{"compound": "monoclinic Ca1 F8 In2", "space_group": "C2/m, No. 12", "system": "F vacancy (V(F)), site 4i at 0.19 0 0.81", "method": "r2SCAN with HSE06 band edges", "unpaired electron count at charge +1": 0.00, "unpaired electron count at charge 0": 1, "unpaired electron count at charge -1": 0.00}
{"compound": "(110)-oriented tetragonal Au2 Ca2 Pb1 surface", "space_group": "P4/mbm, No. 127", "system": "terminated by 2 Pb, with Ca beneath", "method": "r2SCAN", "workfunction [eV]": 4.01}
{"compound": "In2Te5(I)", "system": "neutral Te vacancy (V(Te)), site 4a at 0.49 0.27 0.74, Te-rich", "method": "r2SCAN+rVV10", "unrelaxed formation energy E_f [eV]": 1.86, "Δμ_tot [μ_B]": 0.0}
{"compound": "(010)-oriented orthorhombic La2 Mg1 Se5 Zn1 surface", "space_group": "Cmc21, No. 36", "system": "Se-terminated, with Mg beneath, from the bulk band edges", "method": "r2SCAN", "ionization potential [eV]": 5.56}